Calculations on InZr₃N₅ (No. 12) with r2SCAN yield an E_f of -1.36 eV/atom.
With r2SCAN, we obtain for ZnTa₂N₄ (No. 148) an E_f of -0.93 eV/atom.